Calculated properties

Task: estimate the MACE-MPA-0 (machine-learned potential) result for Mg2HfSiO6 (space group R3, #146) (fixed Mg2TiSiO6 cell).
Answer: Hill-averaged shear modulus GH 100.5 GPa, Hill Young's modulus EH 255.9 GPa, elastic constant C11 375.1 GPa, elastic constant C12 160.6 GPa, elastic constant C13 96.10 GPa and elastic constant C33 272.8 GPa

Task: estimate the GFN1-xTB (tight binding) result for ordered In0.5Ga0.5P (space group P3m1, #156).
Answer: Hill-averaged shear modulus GH 32.61 GPa, Hill Young's modulus EH 84.86 GPa, elastic constant C11 115.2 GPa, elastic constant C12 49.67 GPa, elastic constant C13 41.00 GPa and elastic constant C33 148.1 GPa

Task: estimate the AM05 result for SrMg2N2 (space group P4mm, #99).
Answer: Hill-averaged shear modulus GH 31.89 GPa, Hill Young's modulus EH 83.87 GPa, elastic constant C11 175.9 GPa, elastic constant C12 14.81 GPa and elastic constant C13 39.55 GPa

Task: estimate the PET-OMat-S (machine-learned potential) result for Hf2CN (space group P4/mmm, #123).
Answer: Hill-averaged shear modulus GH 175.6 GPa, Hill Young's modulus EH 426.1 GPa, elastic constant C11 473.2 GPa, elastic constant C12 162.7 GPa, elastic constant C13 105.8 GPa and elastic constant C33 534.9 GPa